## bare Ru(0001) slab, tricarbonyl(1,3-cyclohexadiene)ruthenium adsorbed on a full inhibitor layer of acetylacetone (enol) (bound by Hacac → C5H7O2* + ½ H2; 2.5 per nm²), less one molecule per cell,, 1.57 nm² cell, gas at 10 Pa
transition-state theory on optB88-vdW//r2SCAN+rVV10 results
remark: not checked against measurements; with estimated vibrations
base-10 logarithm of the equilibrium fractional coverage of the intact adsorbate at 250 °C, without reactions: 0.0

## pristine (-111) facet of m-HfO2, C atom (bonded to 3 H and In, and to Hf of the surface) of intact adsorbed InMe3, coverage 0.76 per nm²
r2SCAN ΔSCF on r2SCAN+rVV10 geometries results
remark: its lab check passed, but had no case like this
C 1s XPS binding energy referred to the vacuum level of the surface before adsorption and calibrated to a single measured peak: 288.58 eV

## bare (100) face of TiN, reaction [C5H4N]* + Ru(EtCp)2 → EtCp* + [C5H4N]Ru(EtCp)* (Ru(EtCp)2 = bis(ethylcyclopentadienyl)ruthenium) at a full inhibitor layer of pyridine (bound by pyridine → C5H4N* + ½ H2; 4.5 per nm²), 1.78 nm² cell, gas at 10 Pa
transition-state theory on r2SCAN+rVV10 results
remark: not checked against measurements; from a constrained structure, not a true saddle; the final products' energy is unknown; with estimated vibrations
log10 of the site-normalized net reaction rate in s⁻¹ at 150 °C, with competing channels neglected: -91.6
log10 of the site-normalized net reaction rate in s⁻¹ at 250 °C, with competing channels neglected: -74.3
log10 of the site-normalized net reaction rate in s⁻¹ at 350 °C, with competing channels neglected: -62.5

## zincblende Al0.75Sc0.25N with 8.33% La cation substitution, stress-free, one quasi-random Al32Sc12La4N48 cell
GGA-PBEsol results
remark: not checked against measurements
lattice constant a: 4.584 Å

## gaseous V(SiH3)2, name: bis(silyl)vanadium
ωB97M-V//ωB97X-D3(BJ) results
remark: not checked against measurements
adiabatic electron affinity EA_ad: 1.93 eV

## a-InGaZnO4 cooled at a rate of 270 × 10¹² K/s, In atom (bonded to 6 O; 3.06 Å from the defect) at interstitial H (charge -1; as H on metal; nearest metals Zn at 1.6 Å, In at 1.9 Å, Zn at 2.9 Å, In at 3.1 Å and Ga at 3.2 Å)
LAK on r2SCAN geometries results
remark: such values missed their lab check, which had only other elements; a learned potential made the glass; usually not the lowest form at this charge
quadrupole coupling constant C_Q of ¹¹⁵In: -140 MHz

## an adlayer of Me-amd on Ni/Si-terminated NiSi(111), 1.54 nm² cell, Me-amd: N,N'-dimethylacetamidinate
r2SCAN+rVV10//rev-vdW-DF2 results
remark: not checked against measurements
average formation energy per adsorbate at a coverage of 0.6 nm⁻², relative to gas-phase CH4, NH3 and H2: 2.66 eV
average formation energy per adsorbate at a coverage of 1.3 nm⁻², relative to gas-phase CH4, NH3 and H2: 2.75 eV
average formation energy per adsorbate at a coverage of 1.9 nm⁻², relative to gas-phase CH4, NH3 and H2: 2.78 eV
average formation energy per adsorbate at a coverage of 2.6 nm⁻², relative to gas-phase CH4, NH3 and H2: 2.83 eV
average formation energy per adsorbate at a coverage of 3.2 nm⁻², relative to gas-phase CH4, NH3 and H2: 3.28 eV
average formation energy per adsorbate at a coverage of 3.9 nm⁻², relative to gas-phase CH4, NH3 and H2: 3.58 eV

## Si–Ge bond-breaking reaction of water with Si(GeH3)(OH)2-GeH3 (a cluster mimicking SiGe) promoted by F⁻(aq), 3 further explicit waters, etchant at 1 mol/L, direct path with no adduct
ωB97M-V/SMD//B3LYP-D4 results
remark: this method missed its lab check; the change with temperature is unreliable; ωB97M-V's barriers for Ge and SiGe are far above those from measured etch rates
activation free energy at 80 °C (largest rise from the reactants or any earlier minimum): 69.3 kJ/mol
log10 of the pseudo-first-order Eyring rate constant per bond in s⁻¹ at 80 °C and 1 mol/L etchant: 2.6

## gas-phase dissociative electron attachment e⁻ + SnCl3(NHtBu) → SnCl3 + NHtBu⁻
B2GP-PLYP-D3(BJ)//ωB97X-D3(BJ) results
remark: not checked against measurements
thermochemical onset at 0 K: 2.19 eV

## bimolecular gas-phase exchange TaCl5 + SiH(CH3)3 → TaHCl4 + SiCl(CH3)3
CCSD(T)//ωB97X-D3(BJ) results
remark: not checked against measurements
ΔH_rxn at 298 K: 7.6 kJ/mol

## c-elemental silicon, substitutional Hf atom (Hf_{Si}), neutral, Hf relaxed off the site, 1e20 defects/cm³
PBEsol (partly with r2SCAN force constants) + T-matrix and Boltzmann transport results
remark: the same calculation in r2SCAN missed its lab check; from a small supercell, whose images affect the defect strongly
κ_lat at room temperature with boundary scattering (L = 20 nm): 9.75 W/m-K
κ_lat at room temperature with boundary scattering (L = 100 nm): 15.3 W/m-K
κ_lat at room temperature with boundary scattering (L = 1000 nm): 19.9 W/m-K

## dissociation of adsorbed SiBrI2 into adsorbed SiBrI and adsorbed I on the Si-terminated (021) surface of C49-TiSi2 (indexed with a < c < b)
optB88-vdW//rev-vdW-DF2 results
remark: the same calculation in rev-vdW-DF2 missed its lab check; the surface itself rearranges; an adsorbate has partly split; further bonds break past the saddle
activation energy (E_a) relative to the adsorbed reactant state: 0.08 eV

## La:ZrO2, monoclinic P21/c, with La on 6.25% of cation sites, compensating V_O on 1.56% and uncompensated V_O on 3.12% of O sites, stress-free, one quasi-random Zr30La2O61 cell
LDA results
remark: not checked against measurements
shortest cell edge in the pseudocubic setting: 5.090 Å
second-longest pseudocubic lattice parameter: 5.214 Å
length of the longest pseudocubic cell edge: 5.229 Å

## Si0.5Ge0.5(100)(2×1) at 1 ML Cl coverage (one Cl on each dimer atom), SiH4 adsorbed, 1.22 nm² cell, gas at 10 Pa
transition-state theory on rev-vdW-DF2//r2SCAN+rVV10 results
remark: not checked against measurements; one random arrangement of the alloy
base-10 logarithm of the equilibrium fractional coverage of the intact adsorbate at 250 °C, without reactions: -8.2

## reaction BC* → B* + C* on Al/Sc-terminated Al3Sc(111)
RPBE//rev-vdW-DF2 results
remark: not checked against measurements; the surface itself rearranges; an adsorbed atom has sunk below the surface
reaction energy relative to isolated adsorbed species, without coadsorbate interactions: 0.42 eV

## Sc-doped wurtzite AlN with Sc on 33.3% of cation sites, (0001) film at +1% biaxial strain, one quasi-random Al32Sc16N48 cell, single domain
GGA-PBEsol results
remark: not checked against measurements
clamped-film piezoelectric coefficient d33,f along the film normal: 19.60 pm/V

## elementary step CF* -> C* + F* on the Ir(111) surface
harmonic transition-state theory on optB88-vdW//rev-vdW-DF2 results
remark: the same calculation in rev-vdW-DF2 missed its lab check on barriers
base-10 logarithm of the forward reaction rate constant in s⁻¹ at 200 °C: -3.2
base-10 logarithm of the forward reaction rate constant in s⁻¹ at 300 °C: -0.3
base-10 logarithm of the forward reaction rate constant in s⁻¹ at 400 °C: 1.7
log10 of the reverse rate constant in s⁻¹ at 300 °C, per site at unit coverages: 4.0

## surface reaction MoO(OH)Cl2_ads → MoOCl2_ads + OH_ads over Mo(321)
RPBE//rev-vdW-DF2 results
remark: this method puts whole depositions too far uphill
reaction energy relative to isolated adsorbed species, without coadsorbate interactions: -0.51 eV

## the reaction SiH2N(C(CH3)(NCH3))(CH3)* → SiHN(C(CH3)(NCH3))(CH3)* + H* on Cu(111)
r2SCAN+rVV10//rev-vdW-DF2 results
remark: the same calculation in rev-vdW-DF2 missed its lab check
activation energy (E_a) relative to the adsorbed reactant state: 0.48 eV

## NiAl [Pm-3m], cleavage on the (110) plane, cut between atomic planes 2.02 Å apart, with Ni and Al outermost on both sides
r²SCAN results
remark: not checked against measurements
relaxed work of separation W_sep in the 1×1 surface cell (both surfaces combined): 3.57 J m-2
unrelaxed work of separation (both surfaces combined): 3.74 J m-2
ideal cleavage strength (rigid separation): 27.9 GPa
displacement jump at peak traction: 0.52 Å
unrelaxed cleavage energy per broken bond: 0.34 eV

## amorphous Si3N4 with 4.3 NH2 and 4.3 NH per nm², reaction hexyne → C6H10* (in which the surface's Si-N bond parts; hexyne = 3-hexyne), 1.16 nm² cell
HSE06-D3(BJ)//r2SCAN+rVV10 results
remark: r2SCAN+rVV10 missed its lab check on barriers; its edge-sharing tetrahedra may be unusually reactive; one patch of a glass that a learned potential made; the reference surface relaxed to a lower form; the slab has a lower form; the surface rearranged as it relaxed
transition-state energy relative to the separated reactants: 1.26 eV

## CuCl(110) slab, ligand transfer Cl* + Hacac → acac* + HCl, which hands acac to a top Cu atom (originally bonded to 3 Cl), 1.60 nm² cell
transition-state theory on ωB97M-V//r2SCAN+rVV10 results
remark: r2SCAN+rVV10 missed its lab check on barriers; a lower path may exist; the products lie above the transition state; the whole slab distorted, so it may not be the real surface
log10(k/s⁻¹) from the adsorbed state at 150 °C: -8.5
log10(k/s⁻¹) from the adsorbed state at 250 °C: -4.1
log10(k/s⁻¹) from the adsorbed state at 350 °C: -1.1

## dissociation of adsorbed SiCl2F into adsorbed SiCl2 and F on Mo/Si-terminated tetragonal MoSi2(110)
r2SCAN+rVV10//rev-vdW-DF2 results
remark: the same calculation in rev-vdW-DF2 missed its lab check; no saddle was found on the path
top of the proposed energy profile, referenced to the adsorbed reactant: 0.72 eV

## oxygen interstitial close to the amorphous HfO2/amorphous In3GaZn2O8 interface, 1.8 Å into the amorphous In3GaZn2O8 from interface 1, bonded to 1 Hf + 1 O at charge +2, bonded to 1 Hf + 2 Zn at charge -2
HSE06 results
remark: one site in one model; a metastable level; the glass itself may hold the carrier; its depth differs with its charge; this method missed its lab check
(+2/+1) charge transition level above the VBM of amorphous In3GaZn2O8: 0.55 eV
trap depth below the conduction band of amorphous In3GaZn2O8, +2/+1 transition: 1.71 eV
(+2/+1) charge transition level above the VBM of amorphous HfO2: 0.89 eV
trap depth below the conduction band of amorphous HfO2, +2/+1 transition: 4.66 eV
(+1/0) charge transition level above the VBM of amorphous In3GaZn2O8: 0.49 eV
trap depth below the conduction band of amorphous In3GaZn2O8, +1/0 transition: 1.77 eV

## gas-phase dissociative ionization e⁻ + GeMe3(SiH3) → GeMe2(SiH3)⁺ + CH3 + 2 e⁻
CCSD(T)//ωB97X-D3(BJ) results
remark: not checked against measurements
thermochemical onset at 0 K: 9.87 eV

## rock-salt CaO, stress-free, space group Fm-3m, pseudocubic axes a ≤ b ≤ c
r2SCAN+rVV10 results
remark: not checked against measurements; from finite fields, so perhaps 2-3% low
high-frequency dielectric constant along a: 3.51
relative permittivity at optical frequencies for E ∥ b: 3.51
high-frequency dielectric constant along c: 3.51

## gaseous [ZnBr2]2, name: zinc dibromide dimer
ωB97M-V//ωB97X-D3(BJ) results
IP_vert: 10.39 eV

## gas-phase reaction Mg(OiPr)2 + NH3 → Mg(NH2)(OiPr) + iPrOH
ωB97M-V//PBE0-D3(BJ) results
remark: not checked against measurements
enthalpy of reaction at 298 K: 57.3 kJ/mol
ΔG_rxn at 298 K and 1 bar: 46 kJ/mol
ΔG_rxn at 500 K and 1 bar: 37 kJ/mol
ΔG_rxn at 700 K and 1 bar: 26 kJ/mol

## the gas-phase dissociation EtOH⁺ → CH2CH2OH⁺ (rearranged) + H, parent molecule: ethanol
ωB97M-V//ωB97X-D3(BJ) results
remark: not checked against measurements
0 K dissociation energy: 0.42 eV

## Li (elemental lithium) [Im-3m, cubic]
r2SCAN with spin–orbit coupling results
remark: not checked against measurements
ρ₀λ product (constant mean free path approximation): 9.66 ×10⁻¹⁶ Ω m²

## VOBr⁻ formation by electron attachment to gas-phase VO2Br with loss of a neutral oxygen atom
B2GP-PLYP-D3(BJ)//ωB97X-D3(BJ) results
remark: not checked against measurements
thermochemical onset at 0 K: 4.46 eV

## the reaction Co(CH2CHCH2)* + H* → Co* + CH3CHCH2* on Co(0001)
r2SCAN+rVV10//rev-vdW-DF2 results
remark: the same calculation in rev-vdW-DF2 missed its lab check
activation energy E_a (reference: reactants adsorbed separately): 1.14 eV